First-principles data

| Formula | Method | Remark | Result |
|---|---|---|---|
| AlSb(111)A with a Ti3O(0001) overlayer, fit 2 | r2SCAN+rVV10 | this method failed a lab check: work of separation | work of separation 2.69 J/m² |
| LaS(100) with an Au(100) overlayer | r2SCAN+rVV10 | - | work of separation 2.19 J/m²; shortest distance across 3.22 Å; contact potential 3.19 eV |
| P3121 BeF2(10-10) on P42/mnm GeO2(101) | r2SCAN+rVV10 | - | work of separation 1.98 J/m²; shortest distance across 1.59 Å |
| Ba5Nb4O15(0001) with a Ba5Ta4O15(0001) overlayer | r2SCAN+rVV10 | - | work of separation 1.71 J/m²; shortest distance across 2.73 Å; interface dipole -0.194 eV |
| ZnTe(111)B with a BaF2(111) overlayer, fit 2 | r2SCAN+rVV10 | - | work of separation 0.471 J/m²; shortest distance across 1.89 Å; interface dipole -1.37 eV |
| P-3m1 Sc2C(01-11) on P63mc AlN(10-10) | r2SCAN+rVV10 | this method failed a lab check: work of separation | work of separation 2.33 J/m² |
| R-3m CdCl2(0001) on Fm-3m ThO2(111) | r2SCAN+rVV10 | - | work of separation 0.417 J/m²; shortest distance across 3.27 Å; interface dipole -0.359 eV |
| ZnCr2O4(110) with a CsCl(110) overlayer | r2SCAN+rVV10 | - | work of separation 0.568 J/m²; shortest distance across 2.39 Å; interface dipole -1.37 eV |
| GaP(100) with a Mo2B(001) overlayer | r2SCAN+rVV10 | this method failed a lab check: work of separation | work of separation 3.73 J/m² |
| monoclinic Ga2O3(100) with an AlAs(110) overlayer | r2SCAN+rVV10 | - | work of separation 0.832 J/m²; shortest distance across 1.82 Å; interface dipole 0.577 eV |
| V2O5(001) with a PtS2(0001) overlayer | r2SCAN+rVV10 | - | work of separation 0.274 J/m²; shortest distance across 3.00 Å; interface dipole -1.54 eV |
| I4/mmm In(110) on Fm-3m LiBr(100) | r2SCAN+rVV10 | this method failed a lab check: work of separation | work of separation 0.243 J/m² |
| LiCl(100) with a tetragonal ZrO2(001) overlayer | r2SCAN+rVV10 | - | work of separation 1.10 J/m²; shortest distance across 1.89 Å; interface dipole 0.755 eV |
| CaMoO4(001) with a LiCl(100) overlayer | r2SCAN+rVV10 | - | work of separation 0.738 J/m²; shortest distance across 1.97 Å; interface dipole 0.0213 eV |
| TcP3(100) with a LiCl(100) overlayer | r2SCAN+rVV10 | - | work of separation 0.200 J/m²; shortest distance across 2.69 Å; interface dipole -0.650 eV |
| Fm-3m Ar(111) on Fm-3m CaTe(100) | r2SCAN+rVV10 | - | work of separation 0.110 J/m²; shortest distance across 4.14 Å; interface dipole -0.0880 eV |